DFT results

Q: What does DD-PBE0 on HSE06 geometries give for Ti on Hf's site in monoclinic HfO2 (P21/c) (charge -1, spin 1/2, about C1 symmetry, nucleus: Hf with 7 O at 2.05 to 2.26 Å, 3.4 Å from the atom with the most spin) (remark: hardly checked against measurements for such a metal; the isotropic part lacks core polarization)?
A: The isotropic hyperfine coupling constant of ¹⁷⁷Hf is 7.96 MHz and the dipolar ¹⁷⁷Hf hyperfine coupling constant T (A∥ = a_iso + 2T) is 0.19 MHz.